r²SCAN+rVV10 run on PH3 adsorbed on Si(100)-(2×1), with one NH2 and one H on each dimer, and every NH2 on the same side of the row, coverage 0.85 per nm², intact finished: minimum nonbonded P(ads)···H(surf) distance = 2.85 Å, largest adsorption-induced change in P-H bond length = -0.004 Å
r²SCAN+rVV10 run on PH₃ on β-Si₃N₄(0001) (6.0 F/nm², 6.0 NH/nm²), coverage 0.67 per nm², intact finished: minimum nonbonded P(ads)···H(surf) distance = 2.83 Å, largest adsorption-induced change in P-H bond length = -0.002 Å
r²SCAN+rVV10 run on PH₃ adsorbed on germanium (100)-(2×1) terminated with one H per dimer atom, coverage 0.78 per nm², intact finished: minimum nonbonded P(ads)···H(surf) distance = 2.92 Å, largest adsorption-induced change in P-H bond length = -0.002 Å